First-principles data

Crystal  Space group  Method  Mean free path of electrons at 300 K in r2SCAN [nm]
trigonal AlGeTeY  P3̄m1, #164  phonons alone in r2SCAN, at 300 K  6.4
antifluorite AsRh₂  -  phonons alone in r2SCAN, at 300 K  23.2